DFT results

According to r2SCAN+rVV10, TiSnMoO7 (P21/c) has a net magnetic moment μ of 0.0 Bohr magnetons per atom.

According to HSE, BeO2Zn (Pna21) has a calculated bandgap of 4.8 eV.

At the r²SCAN level, the (01-15) surface of Zr2WRe3 (R-3m) shows a γ_surf of 3.0 J/m².

According to r²SCAN, the (100) surface plane of calcium metastannate (Pnma) has a γ_surf of 1.4 J/m².

At the r²SCAN level, PTc2 (Pnma) shows a ΔH_f of -0.5 eV atom⁻¹.

At the r2SCAN+rVV10 level, InAl4Sb5 (Imm2) shows an incompressibility of 55 GPa.

At the r²SCAN level, the (331) surface plane of IrMgNbZn (F-43m) (remark: may be polar) shows a γ_surf of 2.0 J/m².

At the r2SCAN+rVV10 level, AsInSe3 (R-3) shows an incompressibility of 33 GPa.

According to r²SCAN, the (100) surface plane of Al20Mo9Zn7 (C2/m) has a vacuum work function of 4.5 eV.

According to the study of a defect in HSE06 (with r2SCAN's lattice and size correction), H_{i} in Cu3S3Sc (R-3) has a donor level below the CBM (HSE06) of 0.83 eV, an E_A − E_VBM of the defect (HSE06) of 1.23 eV, a HSE06 depth of the defect's deepest level from the nearer band edge of 0.83 eV and a H⁺ interstitial formation energy at the valence band edge with respect to gas-phase H2 (HSE06 hybrid functional) of 1.06 eV.

According to r²SCAN, LaY3N4 (P4/nmm) has a crystallographic density D_x of 6.09 g/cm³, a decomposition energy (negative if stable) of 39 meV/atom and an atomisation energy per atom of 6.24 eV atom⁻¹.

At the r²SCAN level, the (10-12) surface plane of Ge2Hf4N3 (P-3m1) shows a γ_surf of 1.6 J/m².

At the r²SCAN level, InO4Re (C2/c) shows a crystallographic density D_x of 5.76 g/cm³ and an atomisation energy per atom of 5.13 eV atom⁻¹.

According to r²SCAN, Ag3In4O8 (R-3m) has a ΔH_f of -1.2 eV atom⁻¹.

At the HSE level, Mg2SeS (P4/mmm) shows a calculated minimum vertical gap between the valence and conduction bands of 3.14 eV and a calculated SOC-corrected band gap of 2.95 eV.

According to r²SCAN, Al2B9La2 (I4/mmm) has a calculated bandgap of 0.0 eV.

At the r²SCAN level, neutral V_{C} in AlC2Zr4 (Cmcm) shows a net moment change per monovacancy (ΔM_vac) of 0.00 μB.

According to r2SCAN+rVV10, GeHgK2Se4 (I-42m) has a crystallographic density D_x of 5.12 g/cm³, a decomposition energy (negative if stable) of -15 meV/atom and an atomisation energy per atom of 3.02 eV atom⁻¹.

At the r2SCAN+rVV10 level, (C2H6)(S12) (R-3m) shows an incompressibility of 11 GPa.

According to r²SCAN, GaNbRh4Zn2 (P4/mmm) has a modulus of rigidity of 76.3 GPa and an elastic modulus (E) of 205 GPa.

According to r²SCAN, BiNb6Te (Pm-3) has a crystallographic density D_x of 9.90 g/cm³, a decomposition energy (negative if stable) of 8 meV/atom, an atomisation energy per atom of 5.51 eV atom⁻¹ and a DOS(E_F) of 0.42 per eV per atom.

In the lab, SiS2 (Ibam) shows a density of 2.04 g/cm³ (orthorhombic). According to HSE06+D3, orthorhombic SiS2 (Ibam) has a calculated minimum vertical gap between the valence and conduction bands of 4.24 eV, a crystallographic density D_x of 2.20 g/cm³ and a decomposition energy (negative if stable) of 9 meV/atom.

At the r²SCAN level, In3La2Pt4 (Cmce) shows a volume per atom of 22 Å3/atom.

According to r²SCAN, the (100) surface of o'-P2O5 (Pnma) has a valence band maximum below the vacuum level of 9.9 eV.

At the r²SCAN level, the (11-23) surface plane of MnTe6Ti3 (R-3) shows a vacuum work function of 4.8 eV.

At the r²SCAN level, the (130) surface of CuGeB6 (Cmce) (remark: perhaps lowered by a distortion) shows a γ_surf of 2.0 J/m².

According to r²SCAN, the (100) surface of CuAlSnS4 (I-4) has a valence band maximum below the vacuum level of 6.0 eV.

According to GGA-PBEsol, CuLuS2 (P3m1) has a hydrogenic donor binding energy of 52.8 meV, a hydrogenic donor radius of 8.7 Å and a static permittivity ε_s in the screened Coulomb potential of a point charge of 15.3.

According to r2SCAN+U, O4TiW (P2/c) has a crystallographic density D_x of 6.69 g/cm³ and a decomposition energy (negative if stable) of 96 meV/atom.

At the r²SCAN level, the (100) surface plane of monoclinic lanthanum orthotantalate shows a semilocal IP of 6.23 eV and an electron affinity at the semilocal level of 2.26 eV.

According to r²SCAN, Hf5KSe8 (C2/m) has a volume per atom of 24 Å3/atom.

According to r²SCAN, O24SiSr23 (Cm) has a ΔH_f of -2.9 eV atom⁻¹.